Simulation summary

Compound & Functional & Remark & Segregation energy relative to the most stable site in bulk Ru (negative = favourable) [eV] \\
\hline
Al diffusion along the (11-22)[1-100] symmetric tilt grain boundary in hcp Ru & r²SCAN & this method missed its lab check & -0.31 \\